Simulation summary

compound	system	method	remark	nuclear quadrupole coupling constant C_Q of ¹⁷O [MHz]
amorphous oxide with a metal composition of In:Ga:Zn = 2:3:1	O atom (bonded to 2 In, 1 Ga and 1 Zn at 1.88 to 2.31 Å), non-defective cell, melt-quench realization 8	LAK on r2SCAN geometries	such values missed their lab check; a learned potential made the glass	5.33